With DFT (r2SCAN), we obtain for the (11-20) surface plane of HfZrAsP (P-6m2) (5.5 Å thin film) a mean nearest-neighbor separation of 2.517 Å, a vertical distance between the film's topmost and bottommost nuclei of 4.031 Å and a closest atom–atom distance of 2.436 Å.

With DFT-PBEsol, we obtain for YFeF6 (C2/m) a closest atom–atom distance of 1.926 Å.

Calculations on a selenium atom occupying a sulfur lattice site (Se_S) (site 6 of 8) in ordered Cd0.125Zn0.875S (Pm) (sublattice concentration 1/16) with DFT-PBEsol yield a substitution energy of 0.40 eV.

With DFT (LDA), we obtain for a neutral Co-on-Ga antisite in V2CoGa (P4/mmm) (32-atom cell) a DOS within ~0.4 eV of EF of 1.106 states/eV per atom.

With HSE12s, we obtain for the (10-10) surface plane of Y2Co3Ge (P63/mmc) (9.0 Å thin film) a DOS within ~0.2 eV of EF of 0.308 states/eV per atom and a spin polarisation near the Fermi level of 35.92 %.

With DFT (r2SCAN), we obtain for an antimony atom occupying a tungsten lattice site (Sb_W) in BaWO4 (C2/c) (sublattice concentration 1/4) a net μ_spin per cell of 1 μ_B and a largest single-site spin moment (m_max) of 0.177 μ_B.

With BEEF-vdW, we obtain for TaV3Cu2 (Amm2) a mean atomic volume of 14.0 Å³/atom.

Calculations on a bismuth atom occupying a zinc lattice site (Bi_Zn) in Ti2ZnN (P63/mmc) (sublattice concentration 1/8) with r²SCAN+SOC yield a DOS within ~0.4 eV of EF of 0.448 states/eV per atom.

Calculations on BaZrP2 (C2/m) with DFT (r2SCAN) yield a Debye temperature ΘD from the average sound velocity of 352.6 K.

With r²SCAN+D3(BJ), we obtain for Sb3Se2S (P1) (remark: doubtful: it includes the strain energy of another functional's geometry) a ΔE_mix vs. Imm2 SbSe and Imm2 SbS of 2.580 meV atom⁻¹.

Calculations on a nickel atom occupying a cobalt lattice site (Ni_Co) in ScCo4Al (F-43m) (sublattice concentration 1/16) with PBEsol+DMFT yield a maximum PM-phase persistent d-shell moment of 0.420 μ_B and a maximum equal-time d-shell moment of 1.478 μ_B.

Calculations on a two-dimensional crystal of Bi2OS2 (C2/m) (2L) with r²SCAN+D3(BJ) yield an electron affinity (EA) of 3.42 eV.